crystal	space group	system	measured	theory	remark	result
monoclinic Ag7V5	C2/m	-	-	PBEsol	-	magnetic moment 0.2 Bohr magnetons per atom
orthorhombic Al5AsN3P	Imm2	-	-	PET-MAD-S 1.6 (machine-learned potential)	-	bulk modulus B 143 GPa
orthorhombic ordered Sr0.5Ca0.5Y2O4	Amm2	+2.4% biaxial strain in the (001) plane	-	r2SCAN	-	unit-cell edge length a 11.27 Å; cell length b 3.413 Å; cell parameter along the c axis 10.89 Å; ρ 4.849 g/cm^3; mean NN distance 2.284 Å; smallest first-neighbour distance of calcium 2.319 Å
Mg2Pb3S3Se2	Imm2	-	-	r2SCAN	-	calculated band-gap energy 0.9 eV
Ba2SrRuS6	I4/m	at 3 GPa	-	r2SCAN	-	magnetic moment 0.0 Bohr magnetons per atom
hexagonal AlTiZn	P6_3/mmc	-	-	r2SCAN	-	mean atomic volume 15 Å³ per atom
rhombohedral ordered Rb0.5NaLi1.5P	R-3m	-	-	PBEsol	-	Debye temperature ΘD from the average sound velocity 305.6 K
hexagonal Al2B6Zn	P6/mmm	-	-	HSE06	-	min. optical phonon freq. at Γ (imag. as negative) 169.2 cm-1
Y2CoNi4Ge3	P-4m2	-	-	PET-OMat-S (machine-learned potential)	without LO-TO splitting	highest phonon wavenumber at q = 0 (without LO–TO splitting) 272 cm-1
orthorhombic Al2Cu2IrPt	Fmm2	-	-	r2SCAN	-	formation enthalpy -0.2 eV per atom
rhombohedral Bi2CaHg2Na2	R-3m	+1% biaxial strain in the (0001) plane	-	MACE-MPA-0 (machine-learned potential)	-	energy difference ΔE with respect to the unstrained lattice 0.736 meV/atom; mean in-plane normal stress in the tension-positive convention 0.370 GPa
tetragonal Cu4Ni	I4/mmm	-	-	r2SCAN	-	density of states N(E) averaged over approximately EF ± 0.2 eV 0.489 states/eV per atom
In3AlP3As	P3m1	-2.25% biaxial strain in the (0001) plane	-	PET-MAD-S 1.6+D3(BJ) (machine-learned potential)	-	mean atomic volume 24 Å³ per atom
Ti2Ni4ZnAl	P-3m1	on the lattice of Hf2Ni4ZnAl	-	optB88-vdW	-	density of states N(E) averaged over approximately EF ± 0.2 eV 0.862 states/eV per atom
TaMnPd6	P4/mmm	at 10 GPa	-	HSE06	-	density of states N(E) averaged over approximately EF ± 0.2 eV 0.191 states/eV per atom; spin polarization near EF 18.01 %; VRH shear modulus G 105.1 GPa; polycrystalline Young's modulus (Hill) 273.8 GPa; elastic modulus C11 337.7 GPa; elastic modulus C12 176.4 GPa
orthorhombic RhSn2	Cmce	-2% uniaxial strain along [100]	unstrained RhSn2 (CoGe2 type): density = 9.39 g/cm³ (low-temperature form)	r2SCAN	-	unit-cell edge length a 12.06 Å; cell length b 6.361 Å; cell parameter along the c axis 6.358 Å; ρ 9.268 g/cm^3; mean NN distance 2.750 Å; smallest first-neighbour distance of rhodium 2.735 Å
Mg3Pd4Hg2	P-3m1	-	-	HSEsol	-	calculated band-gap energy 0.0 eV
rhombohedral gallium (Ga)	R-3m	-	-	BEEF-vdW	-	density of states N(E) averaged over approximately EF ± 0.4 eV 0.356 states/eV per atom
monoclinic AlFSe	C2/m	-	-	SCAN+rVV10	-	formation enthalpy -2.1 eV per atom
tetragonal SiS2	I-42d	-	-	MS1	-	effective mass of electrons 0.56 m_e
monoclinic Co4FeGa	C2/m	-	-	MACE-MPA-0 (machine-learned potential)	without LO-TO splitting	highest phonon wavenumber at q = 0 (without LO–TO splitting) 245 cm-1
tetragonal Al3Mo4Nb	P4/mmm	-0.5% biaxial strain in the (100) plane	-	r2SCAN	-	density of states N(E) averaged over approximately EF ± 0.2 eV 0.557 states/eV per atom; energy difference ΔE with respect to the unstrained lattice 1.187 meV/atom; mean in-plane normal stress in the tension-positive convention -2.145 GPa
trigonal CInNbTa	P-3m1	-	-	HSE06	-	formation enthalpy -0.6 eV per atom
monoclinic C5H3Cl2HgI2As	C2/c	-	-	MACE-MPA-0+D3(BJ) (machine-learned potential)	-	min. optical phonon freq. at Γ (imag. as negative) 12.67 cm-1